Compound & Case & Method & Remark & Result \\
\hline
SiBr$_{3}$I(ads) on the mixed Si–Ti termination of C54-TiSi$_{2}$(131) (unit cell edges a < b < c) & - & detailed balance with unit sticking on r2SCAN+rVV10//rev-vdW-DF2 & the same calculation in rev-vdW-DF2 missed its lab check on binding energies; an adsorbate has partly split; some starts fell apart, so it may be short-lived & lg(k$_{des}$/s⁻¹) at T = 200 °C -8.1; lg(k$_{des}$/s⁻¹) at T = 300 °C -3.8; lg(k$_{des}$/s⁻¹) at T = 400 °C -0.9 \\
Ag substituting for Rh at the Σ3 (111)[1-10] symmetric tilt grain boundary in CsCl-type RhAl & one solute atom per 0.61 nm² & PBEsol & not checked against measurements; the fracture surfaces are metastable & change in Griffith work of interfacial separation per solute atom (Rice-Wang, negative if embrittling), solute at the energetically preferred site on either fracture surface -1.66 eV \\
a-Al$_{2}$O$_{3}$-coated a-InGaZnO$_{4}$ & added In atom (bonded to 5 O at 2.01 to 2.13 Å; 5.1 Å into the amorphous Al2O3 from the interface) at In on Al's site (charge 0; 5.1 Å into the amorphous Al2O3 from the interface) in a stack & r2SCAN ΔSCF on HSE06 geometries & atoms' shifts narrowly missed their lab check; one small model of the interface & difference of the In 3d binding energy from that of gaseous InCl3 (the solid's counted on a scale that puts the mean O 1s line of the amorphous Al2O3 at 531 eV, and the gas's from the vacuum level) -8.92 eV \\
C_i near the SiO$_{2}$/4H-SiC(0001) and (000-1) interfaces (structure model 3) & 5.0 Å into the amorphous SiO2 from interface 2, the C face, (000-1), of 4H-SiC against SiO2, bonded to 1 O + 1 Si at charge +2, bonded to 1 O + 2 Si at charge -2 & HISS & one site in one model; a metastable level in HSE06; includes a wider rearrangement of the stack; the same calculation in HSE06 missed its lab check & thermodynamic charge-state transition energy (+1/0) measured from the valence band top of 4H-SiC 0.31 eV \\
ZB GaAs & Ga–As defect pair (Ga$_{As}$–As$_{Ga}$), charge +1, spin 1/2, about Cs symmetry & r2SCAN on HSE06 geometries & probably depends on the cell's size; sensitive to the k-mesh & net spin magnetization summed over all As sites 0.47 electrons; net spin magnetization summed over all Ga sites 0.53 electrons \\
amorphous Ga-Zn oxide (Ga:Zn = 5:1) & H atom (neighbours Ga at 1.58 Å (which has 3 O), Zn at 1.85 Å (4 O); nearest O at 2.45 and 2.61 Å) at interstitial H (charge -1; as H on metal; nearest metals Ga at 1.6 Å, Zn at 1.9 Å, Ga at 3.0 Å, Ga at 3.2 Å and Ga at 3.2 Å) & r2SCAN & such values missed their lab check, which had only other elements; a learned potential made the glass; usually not the lowest form at this charge & ²H quadrupole coupling C_Q (eQV_zz/h) 0.083 MHz; η (EFG) 0.16 \\
Si0.5Ge0.5(100)-(2×1), with one H on each dimer atom & etch step (*Si)SiH3 → *SiH + SiH2(g) (SiH2 leaving; once the site has reacted with 2 H2), at the Si that starts bonded to H at 1.48, H at 1.48, H at 1.49 and Si at 2.35 Å, whose 1.48 Å bond breaks, whose 2.35 Å bond breaks, 1.22 nm² cell & rev-vdW-DF2//r2SCAN+rVV10 & r2SCAN+rVV10 missed its lab check on barriers; one random arrangement of the alloy; the products lie above the transition state; the saddle covers only part of the step & activation energy barrier 1.59 eV; overall E$_{a}$ (max. rise from any state to a later one, incl. desorption) 2.56 eV \\
ZrSSe on SnS$_{2}$ with the Se plane at the interface (Se-Zr-S upward), AbC CbA stacking & sites lettered from the bottom, anions in capitals, strained to a common lattice & rev-vdW-DF2 & not checked against measurements & Δφ (electrostatic potential in vacuum, above minus below) -51.8 mV \\
a-HfO$_{2}$-coated a-InGa$_{3}$Zn$_{2}$O$_{8}$ & O atom (bonded to 1 H at 0.97 Å, 1 Zn at 2.02 Å, 1 In at 2.18 Å and 1 Hf at 2.30 Å; bonded to the added H; 0.1 Å into the amorphous InGa3Zn2O8 from the interface) at a Ga vacancy with added H (charge +1; spin moment 1 μB; 1.4 Å into the amorphous InGa3Zn2O8 from the interface) in a stack & HSE06 ΔSCF & atoms' shifts narrowly missed their lab check; one small model of the interface; the mean of any spin-split line; includes a wider rearrangement of the stack; atoms move off their sites; the passivant doesn't stay bonded at the defect & E$_{B}$ − ⟨E$_{B}$⟩ for O 1s (average taken inside the amorphous InGa$_{3}$Zn$_{2}$O$_{8}$ without the defect) 1.55 eV \\
an extra Ga atom in silicon-rich hydrogenated amorphous silicon nitride (SiN:H) with 13% H & charge 0, mean over cells' lowest sites & r2SCAN & this method missed its lab check; the glass is a bond-switching model & shortest interatomic distance from Ga 2.44 angstrom \\
amorphous InGaZnO_x (In/Ga/Zn molar ratio 2/3/1) & In atom (bonded to 5 O; 3.46 Å from the defect) at an O vacancy holding one H (charge +1; as H on metal; the missing O was bonded to 1 In and 2 Ga; nearest metals Ga at 1.6 Å, In at 2.5 Å, Ga at 2.8 Å, Ga at 2.8 Å and In at 3.2 Å) & r2SCAN & such values missed their lab check, which had only other elements; a learned potential made the glass; includes a lasting rearrangement of the glass & ¹¹⁵In C_Q -244 MHz; η (EFG) 0.69 \\
cyclo[C(O)CCH$_{2}$CH$_{2}$CHCCH$_{2}$CH$_{2}$](ads) + O(ads) → cyclo[C(O)CCHCH$_{2}$CHCCH$_{2}$CH$_{2}$](ads) + OH(ads) on Pt(111) & - & r2SCAN+rVV10//rev-vdW-DF2 & the same calculation in rev-vdW-DF2 missed its lab check & activation barrier with respect to the separately adsorbed reactants 1.16 eV \\
4H-SiC & Ti–Cl defect pair (Ti$_{Si}$–Cl$_{C}$), 4H polytype, charge +1, spin 1, on the quasi-cubic site of C and the quasi-cubic site of Si, about Cs symmetry, nucleus: C with 4 Si at 1.86 to 1.89 Å, 6.72 Å from the atom with the most spin, mean of 2 alike & r2SCAN on HSE06 geometries & the ground state is unsure; in a test radical the isotropic part was over 25% off the all-electron value & carbon-13 contact hyperfine coupling 18.2 MHz; dipolar ¹³C hyperfine coupling constant T (A∥ = a$_{iso}$ + 2T) 0.64 MHz \\
zinc-blende AlSb & Sr incorporated on the Al sublattice (Sr$_{Al}$) & r2SCAN+rVV10 & - & no. of unpaired electrons for defect charge +1 0.0; no. of unpaired electrons for defect charge 0 1; no. of unpaired electrons for defect charge -1 0.0 \\
wurtzite AlN & Ti–Sc defect pair (Ti$_{Al}$–Sc$_{Al}$), charge -1, spin 1, about Cs symmetry, nucleus: Al with 4 N at 1.86 to 1.90 Å, 2.92 Å from the atom with the most spin, mean of 2 alike & DD-PBE0 on HSE06 geometries & the isotropic part lacks core polarization & a$_{iso}$(²⁷Al) 5.66 MHz; ²⁷Al dipolar hyperfine coupling b (A$_{∥}$ = a$_{iso}$ + 2b) 0.39 MHz \\
InGaZnO$_{4}$ with an amorphous structure & Zn atom (bonded to 5 O; 3.21 Å from the defect) at an O vacancy holding one H (charge -1; as H on metal; the missing O was bonded to 1 In, 2 Ga and 1 Zn; nearest metals Ga at 1.5 Å, Zn at 1.7 Å, In at 2.4 Å, Ga at 2.5 Å and Ga at 2.9 Å) & r2SCAN & not checked against measurements; a learned potential made the glass; it may ionize in a larger cell; metals trap two of the electrons, and in HSE06 such forms are almost never as stable as charge +1; without the cell's charged background, about 0.2 eV higher per unit of positive charge; with the core hole its sign may differ & Zn 1s binding energy shift in the initial-state approximation, relative to the Zn mean in the pristine film -0.16 eV; Zn 1s BE shift (initial state only, same atom, defective minus pristine) -0.05 eV \\